First-principles data

DFT-PBE predicts that LiAg (P4/nmm) (2/2 superlattice) has a calculated bandgap of 0.0 eV.

DFT-PBEsol gives cubic AlP a directionally averaged lattice thermal conductivity κ$_L$ at 300 K of 87.37 W m-1 K-1 and a lattice thermal conductivity (κ$_{xx}$ + κ$_{yy}$ + κ$_{zz}$)/3 at 300 K with one isotope per element of 87.37 W m-1 K-1. As measured, it has a thermal conductivity of 0.9 W/(cm K) (zincblende).